C1 Ge2 Si5 (I-4, #82)
functional: PET-MAD-S 1.6 (machine-learned potential)
second-order elastic constant C44: 86.76 GPa
Voigt-Reuss-Hill Poisson ratio ν_VRH: 0.224
calculated Vickers hardness (empirical relation): 10.44 GPa
longitudinal wave speed cL in a polycrystal: 7.442 km s⁻¹
polycrystalline shear wave velocity: 4.436 km s⁻¹
Debye characteristic temperature from elastic data: 562.2 K

CsTiTeSe (Cc)
functional: SCAN+rVV10
E_f: -1.23 eV atom⁻¹

Ge2 Nb3 (P4/mbm, #127), neutral niobium-site vacancy (4-fold site), 30-atom cell, Ge-rich
functional: DFT-r2SCAN
formation energy: 1.11 eV

(0001)-oriented gold surface (R-3m, #166), 14.3 Å film
functional: r2SCAN+SOC
γ_surf: 0.89 J/m²
experiment: Au (fcc, Fm-3m): mean surface energy = 1.4 J/m²

Zr6BI12 (R-3), Hf substituting for Zr, 1 in 12
functional: DFT-HSE06
remark: doubtful: the average over energy may be far from the value at the Fermi level itself, and can even change the other way
average DOS within approximately ±0.4 eV of the Fermi level: 0.149 states/eV per atom

S1 Sb2 Sc3 (P-3m1, #164), neutral antimony-site vacancy, 24-atom cell, from the pure elements
functional: DFT (LDA)
remark: doubtful: it includes the strain energy of another functional's geometry
formation energy: 3.14 eV

(010)-oriented Hg1 S1 Se1 Zn1 surface (Pm, #6), 6.0 Å film
functional: DFT-PBEsol
EA: 4.22 eV

Magnéli phase Ti8O15, substitutional fluorine on the oxygen site (site 14 of 15), 1 in 30
functional: DFT (LDA)
average DOS within approximately ±0.4 eV of the Fermi level: 0.537 states/eV per atom
net spin magnetisation per cell: 0.002 μB
highest spin moment of any atom: 0.001 μB

Cu1 Ge1 P1 S1 (R3m, #160)
functional: DFT-r2SCAN
lattice parameter a: 3.748 angstrom
cell parameter along the c axis: 18.46 angstrom

Pb3 Sn1 Te4 (Cmmm, #65), neutral lead-site vacancy (site 2 of 2), 32-atom cell, from the pure elements
functional: PET-OMAD-S (machine-learned potential)
formation energy: 1.18 eV

(110)-oriented Cr1 Ga6 La2 surface (Fm-3m, #225), 12.6 Å film
functional: DFT-HSE06
remark: not the ground state
workfunction: 3.99 eV

(110)-oriented Bi2 O6 Se1 surface (Ccce, #68), 10.7 Å film
functional: HISS+SOC
theoretical smallest direct gap: 4.196 eV

Br6 Cd1 Mn2 (C2/m, #12), isolated sheet, 1 layer
functional: DFT-HSE06
highest spin moment of any atom: 4.569 μB

Ga8 S4 Se1 Te3 (P1, #1), neutral tellurium self-interstitial, 32-atom cell, from the pure elements
functional: PET-MAD-S 1.6+D3(BJ) (machine-learned potential)
formation energy: 2.13 eV

S3 Se1 Ta1 Tl3 (R3m, #160), substitutional mercury on the thallium site, 1 in 12
functional: DFT-HSE06
lattice parameter a: 10.97 angstrom
cell parameter along the c axis: 7.014 angstrom
relative change in volume per atom: -0.695 %

Ni2In3 (P-3m1)
functional: DFT-r2SCAN
average DOS within approximately ±0.4 eV of the Fermi level: 0.324 states/eV per atom